An Y–P defect pair (Y_Hf–P_Si) in HfSiO4 (space group I4_1/amd) (charge state -2, C1 symmetry) was studied in PBEsol at r²SCAN's lattice, where its ⟨d(P–O)⟩ over 3 O neighbors of the defect P equals 1.584 Å.

Within HSE06 at r²SCAN's lattice, a P–F defect pair (P_Si–F_O) in zircon-type ZrSiO4 (q = 0, point group Cs) is found to have a ⟨d(P–O)⟩ over 3 O neighbors of the defect P of 1.580 Å and a d_min(F–Zr) at the defect of 2.073 Å.